Computed values

LAK + Landauer transport gives the (32-51) twin boundary in WC-type TaN (remark: the same calculation in r2SCAN missed its lab check on pure metals' clean boundaries; sensitive to the cell, as the crystal has few channels) a RA of 169 fΩ m², a mean probability of electron backscattering at the interface of 82.8 % and an area-normalised Landauer conductance, G/A of 0.004902 ×10¹⁵ S/m².

LAK + Landauer transport predicts that the MnP-type NiSi(010) / 7 atomic planes of N-terminated rock-salt TiN(111) / bcc Mo(110) junction (listed from the bottom up, matched at 5:19:20 surface cells, strained by up to 3%, close-packed rows parallel) (remark: the same calculation in r2SCAN missed its lab check on sharp joins of pure metals; an idealized interface; a lower structure may exist) has a RA of 4.97 fΩ m², a mode-averaged reflection probability of electrons injected from the bottom NiSi electrode of 71.8 %, an average reflection probability R for electrons incident from the upper Mo side of 85.4 % and an area-normalised Landauer conductance, G/A of 0.1582 ×10¹⁵ S/m².

PBEsol + Landauer transport gives the bcc Mo(110) / Lu-terminated CrB-type LuSi(010) junction (listed from the bottom up, matched at 9:4 surface cells, strained by up to 1.5%, each crystal's close-packed rows turned from the last one's by 19°) (remark: the same calculation in r2SCAN missed its lab check on sharp joins of pure metals; an idealized interface) a RA of 3.94 fΩ m², a mean electron reflection probability for incidence from the lower Mo of 86.0 %, a R̄ (incident from the upper LuSi) of 47.6 % and an area-normalised Landauer conductance, G/A of 0.1696 ×10¹⁵ S/m².

PBEsol + Landauer transport gives the (10-13)[1-210] symmetric tilt grain boundary in hcp Os (remark: the same calculation in r2SCAN missed its lab check) a RA of 0.418 fΩ m², a mean probability of electron backscattering at the interface of 38.4 % and an area-normalised Landauer conductance, G/A of 0.9195 ×10¹⁵ S/m².

r2SCAN + Landauer transport predicts that the asymmetric 48.2° grain boundary (5 -7 1)/(-1 -1 1) (Σ15) in fcc Rh (remark: this method missed its lab check; a lower structure may exist) has a RA of 0.432 fΩ m², a ⟨R⟩ for electrons impinging from the (5 -7 1) grain of 50.8 %, a ⟨R⟩ for electrons impinging from the (-1 -1 1) grain of 48.3 % and an area-normalised Landauer conductance, G/A of 1.146 ×10¹⁵ S/m².

PBEsol + Landauer transport predicts that 14.3 O atoms/nm² at the interface between CsCl-type RhAl(110) and CsCl-type RhAl(110) (listed from the bottom up, close-packed rows parallel) (remark: the same calculation in r2SCAN missed its lab check on sharp joins of pure metals; an idealized interface) has a RA of 7.47 fΩ m², a mean probability of electron backscattering at the interface of 75.9 % and an area-normalised Landauer conductance, G/A of 0.1015 ×10¹⁵ S/m².

LAK + Landauer transport predicts that the Mo/Mo via interface, bcc (110) on both sides, with 7.1 F atoms/nm² at the interface (listed from the bottom up, close-packed rows parallel) (remark: the same calculation in r2SCAN missed its lab check on sharp joins of pure metals; an idealized interface) has a RA of 0.813 fΩ m², a mean probability of electron backscattering at the interface of 47.6 % and an area-normalised Landauer conductance, G/A of 0.5853 ×10¹⁵ S/m².

r2SCAN + Landauer transport gives the bcc W(110) / fcc Rh(111) junction (listed from the bottom up, matched at 5:6 surface cells, strained by up to 1.9%, each crystal's close-packed rows turned from the last one's by 19°) (remark: this method missed its lab check; an idealized interface; it has moments that may be an artifact; a lower structure may exist) a RA of 1.52 fΩ m², a mean electron reflection probability for incidence from the lower W of 46.4 %, an average reflection probability R for electrons incident from the upper Rh side of 81.4 % and an area-normalised Landauer conductance, G/A of 0.4194 ×10¹⁵ S/m².

r2SCAN + Landauer transport gives the Al(111) (A1)/NiSi(010) (MnP prototype) heterojunction (listed from the bottom up, matched at 4:1 surface cells, strained by up to 2.2%, each crystal's close-packed rows turned from the last one's by 14°) (remark: this method missed its lab check on sharp joins of pure metals; an idealized interface) a RA of 1.10 fΩ m², a mean electron reflection probability for incidence from the lower Al of 69.1 %, a R̄ (incident from the upper NiSi) of 23.4 % and an area-normalised Landauer conductance, G/A of 0.4221 ×10¹⁵ S/m².

r2SCAN + Landauer transport predicts that the RuAl grain boundary (CsCl prototype, asymmetric tilt, rotation axis [110], rotation angle 45.0°, GB planes (-2 2 7)/(-5 5 3)) (remark: this method missed its lab check on pure metals' clean boundaries; a lower structure may exist) has a RA of 1.43 fΩ m², a ⟨R⟩ for electrons impinging from the (-2 2 7) grain of 65.2 %, a ⟨R⟩ for electrons impinging from the (-5 5 3) grain of 66.7 % and an area-normalised Landauer conductance, G/A of 0.4599 ×10¹⁵ S/m².

LAK + Landauer transport gives the hcp Ru(0001) / L12 Al3Zr(111) junction (listed from the bottom up, matched at 13:3 surface cells, strained by up to 1.3%, each crystal's close-packed rows turned from the last one's by 16°) (remark: the same calculation in r2SCAN missed its lab check on sharp joins of pure metals; an idealized interface) a RA of 1.75 fΩ m², a mean electron reflection probability for incidence from the lower Ru of 77.9 %, a R̄ (incident from the upper Al3Zr) of 51.7 % and an area-normalised Landauer conductance, G/A of 0.3704 ×10¹⁵ S/m².

r2SCAN + Landauer transport predicts that the Σ27 (115)[1-10] symmetric tilt grain boundary in fluorite CoSi2 (remark: this method missed its lab check on pure metals' clean boundaries) has a RA of 1.33 fΩ m², a mean probability of electron backscattering at the interface of 51.5 % and an area-normalised Landauer conductance, G/A of 0.3856 ×10¹⁵ S/m².

PBEsol + Landauer transport predicts that the fcc Ag (bottom) / fcc Cu (top) interface on (111) planes (listed from the bottom up, matched at 3:4 surface cells, strained by up to 0.3%, each crystal's close-packed rows turned from the last one's by 30°) (remark: the same calculation in r2SCAN missed its lab check; an idealized interface) has a RA of 0.238 fΩ m², a mean electron reflection probability for incidence from the lower Ag of 8.41 %, an average reflection probability R for electrons incident from the upper Cu side of 29.1 % and an area-normalised Landauer conductance, G/A of 0.7875 ×10¹⁵ S/m².

r2SCAN + Landauer transport predicts that the asymmetric 64° grain boundary (-2 1 -15)/(6 -3 5) in D022 Al3Ti (remark: this method missed its lab check on pure metals' clean boundaries; a form of nearly equal energy has another resistance) has a RA of 2.88 fΩ m², a ⟨R⟩ for electrons impinging from the (-2 1 -15) grain of 58.9 %, a ⟨R⟩ for electrons impinging from the (6 -3 5) grain of 60.5 % and an area-normalised Landauer conductance, G/A of 0.2076 ×10¹⁵ S/m².

PBEsol + Landauer transport gives the Al-terminated θ-CuAl2(110) / one sheet of graphene / Al-terminated θ-CuAl2(110) junction (listed from the bottom up, matched at 1:4:1 surface cells, strained by up to 1.3%, each crystal's close-packed rows turned from the last one's by 28° then 28°, taking the sheet's zigzag rows) (remark: the same calculation in r2SCAN missed its lab check on sharp joins of pure metals; an idealized interface; may not be converged) a RA of 32.1 fΩ m², a mean probability of electron backscattering at the interface of 96.8 % and an area-normalised Landauer conductance, G/A of 0.03012 ×10¹⁵ S/m².

r2SCAN + Landauer transport predicts that an N-terminated rock-salt TiN(111) barrier layer of 3 atomic planes between fcc Cu(111) leads (listed from the bottom up, matched at 13:9:13 surface cells, strained by up to 1%, each crystal's close-packed rows turned from the last one's by 14° then 14°, the two leads aligned) (remark: this method missed its lab check on sharp joins of pure metals; an idealized interface) has a RA of 2.14 fΩ m², a mean probability of electron backscattering at the interface of 70.5 % and an area-normalised Landauer conductance, G/A of 0.3290 ×10¹⁵ S/m².

r2SCAN + Landauer transport predicts that the CsCl-type RuAl(110) / about 10 Å of melt-quenched TaN / CsCl-type RuAl(110) junction (the lowest in energy of 3 small samples, listed from the bottom up, close-packed rows parallel) (remark: this method missed its lab check on sharp joins of pure metals; a learned potential made the glass; it has moments that may be an artifact) has a RA of 5.95 fΩ m², a mean probability of electron backscattering at the interface of 89.0 % and an area-normalised Landauer conductance, G/A of 0.1495 ×10¹⁵ S/m².

PBEsol + Landauer transport predicts that the W/W via interface, bcc (110) on both sides, with 7 O atoms/nm² at the interface (listed from the bottom up, close-packed rows parallel) (remark: the same calculation in r2SCAN missed its lab check on sharp joins of pure metals; an idealized interface) has a RA of 0.837 fΩ m², a mean probability of electron backscattering at the interface of 42.7 % and an area-normalised Landauer conductance, G/A of 0.5100 ×10¹⁵ S/m².

PBEsol + Landauer transport predicts that the Σ9 (111)/(-1-15)[1-10] asymmetric tilt grain boundary in bcc Nb (remark: the same calculation in r2SCAN missed its lab check) has a RA of 0.772 fΩ m², a ⟨R⟩ for electrons impinging from the (111) grain of 59.1 %, a ⟨R⟩ for electrons impinging from the (-1-15) grain of 60.2 % and an area-normalised Landauer conductance, G/A of 0.7734 ×10¹⁵ S/m².

PBEsol + Landauer transport predicts that the Σ29 (730)[001] symmetric tilt grain boundary in fcc Ir (remark: the same calculation in r2SCAN missed its lab check) has a RA of 0.672 fΩ m², a mean probability of electron backscattering at the interface of 58.1 % and an area-normalised Landauer conductance, G/A of 0.8654 ×10¹⁵ S/m².

r2SCAN + Landauer transport gives the Σ33 (441)[1-10] symmetric tilt grain boundary in CsCl-type NiAl (remark: this method missed its lab check on pure metals' clean boundaries) a RA of 0.540 fΩ m², a mean probability of electron backscattering at the interface of 36.0 % and an area-normalised Landauer conductance, G/A of 0.6670 ×10¹⁵ S/m².

r2SCAN + Landauer transport gives the N-terminated rock-salt TaN(111) / C11b MoSi2(110) junction (listed from the bottom up, matched at 7:3 surface cells, strained by up to 2.6%, each crystal's close-packed rows turned from the last one's by 19°) (remark: this method missed its lab check on sharp joins of pure metals; an idealized interface; sensitive to the cell, as the crystal has few channels) a RA of 24.1 fΩ m², a mode-averaged reflection probability of electrons injected from the bottom TaN electrode of 97.9 %, a R̄ (incident from the upper MoSi2) of 70.2 % and an area-normalised Landauer conductance, G/A of 0.03485 ×10¹⁵ S/m².

PBEsol + Landauer transport predicts that the Σ53 (950)[001] symmetric tilt grain boundary in bcc Ta (remark: the same calculation in r2SCAN missed its lab check; may depend on the cell's size) has a RA of 0.644 fΩ m², a mean probability of electron backscattering at the interface of 53.5 % and an area-normalised Landauer conductance, G/A of 0.8306 ×10¹⁵ S/m².

r2SCAN + Landauer transport predicts that the (10-19)[1-210] symmetric tilt grain boundary in hcp Ru (remark: this method missed its lab check; may not be converged) has a RA of 0.715 fΩ m², a mean probability of electron backscattering at the interface of 55.1 % and an area-normalised Landauer conductance, G/A of 0.7704 ×10¹⁵ S/m².

PBEsol+SOC + Landauer transport predicts that the Ir/HfN/Ir trilayer of fcc Ir(111) and rock-salt HfN(001), the HfN being 4 atomic planes thick (listed from the bottom up, matched at 5:3:5 surface cells, strained by up to 2.7%, each crystal's close-packed rows turned from the last one's by 14° then 14°, the two leads aligned) (remark: the same calculation in r2SCAN missed its lab check on sharp joins of pure metals; an idealized interface) has a RA of 21.8 fΩ m², a mean probability of electron backscattering at the interface of 97.6 % and an area-normalised Landauer conductance, G/A of 0.04480 ×10¹⁵ S/m².

LAK + Landauer transport gives the bcc W(110) / Ti-terminated C49 TiSi2(010) junction (listed from the bottom up, matched at 9:5 surface cells, strained by up to 1.8%, close-packed rows parallel) (remark: the same calculation in r2SCAN missed its lab check on sharp joins of pure metals; an idealized interface; may not be converged; a lower structure may exist) a RA of 11.8 fΩ m², a mean electron reflection probability for incidence from the lower W of 90.5 %, a R̄ (incident from the upper TiSi2) of 69.0 % and an area-normalised Landauer conductance, G/A of 0.06744 ×10¹⁵ S/m².

LAK + Landauer transport predicts that the boundary in a bicrystal of WC-type MoP twinned on (41-51) (remark: the same calculation in r2SCAN missed its lab check on pure metals' clean boundaries) has a RA of 3.92 fΩ m², a mean probability of electron backscattering at the interface of 69.9 % and an area-normalised Landauer conductance, G/A of 0.1782 ×10¹⁵ S/m².

LAK + Landauer transport gives the fcc Rh(111)/hcp Re(0001) (4 atomic layers)/fcc Rh(111) stack (listed from the bottom up, strained by up to 1.7%, close-packed rows parallel, the two leads aligned) (remark: the same calculation in r2SCAN missed its lab check on sharp joins of pure metals; an idealized interface; a lower structure may exist) a RA of 1.42 fΩ m², a mean probability of electron backscattering at the interface of 75.9 % and an area-normalised Landauer conductance, G/A of 0.5339 ×10¹⁵ S/m².

r2SCAN + Landauer transport predicts that the fcc Cu(111) / bcc W(110) junction (listed from the bottom up, matched at 9:7 surface cells, strained by up to 1.3%, each crystal's close-packed rows turned from the last one's by 7°) (remark: this method missed its lab check; an idealized interface) has a RA of 3.02 fΩ m², a mean electron reflection probability for incidence from the lower Cu of 78.1 %, an average reflection probability R for electrons incident from the upper W side of 69.6 % and an area-normalised Landauer conductance, G/A of 0.2441 ×10¹⁵ S/m².

PBEsol + Landauer transport predicts that the bcc Mo(110) / about 10 Å of melt-quenched W5Si3 / bcc Mo(110) junction (the lowest in energy of 3 small samples, listed from the bottom up, close-packed rows parallel) (remark: the same calculation in r2SCAN missed its lab check on sharp joins of pure metals; a learned potential made the glass; the film is partly ordered) has a RA of 2.64 fΩ m², a mean probability of electron backscattering at the interface of 76.0 % and an area-normalised Landauer conductance, G/A of 0.2877 ×10¹⁵ S/m².

PBEsol+SOC + Landauer transport predicts that the fcc Cu(111) / P63/mmc Al3Ir(11-20) junction (listed from the bottom up, matched at 21:2 surface cells, strained by up to 2.6%, close-packed rows parallel) (remark: the same calculation in r2SCAN missed its lab check on sharp joins of pure metals; an idealized interface) has a RA of 3.62 fΩ m², a mean electron reflection probability for incidence from the lower Cu of 84.6 %, a R̄ (incident from the upper Al3Ir) of 40.2 % and an area-normalised Landauer conductance, G/A of 0.1721 ×10¹⁵ S/m².

r2SCAN + Landauer transport predicts that the bcc Mo(110) / about 10 Å of melt-quenched Ti3SiN4 / bcc Mo(110) junction (the lowest in energy of 3 small samples, listed from the bottom up, close-packed rows parallel) (remark: this method missed its lab check on sharp joins of pure metals; a learned potential made the glass) has a RA of 5.25 fΩ m², a mean probability of electron backscattering at the interface of 85.9 % and an area-normalised Landauer conductance, G/A of 0.1636 ×10¹⁵ S/m².